Simulation summary

With MACE-MPA-0 (machine-learned potential), we obtain for ordered Sn0.75Si0.25O2 (space group P3m1, trigonal) (remark: doubtful: the cell and its end members may not have kept one structure) a formation energy referenced to the P63/mmc phases of SiO2 and SnO2 of 47.71 meV atom⁻¹.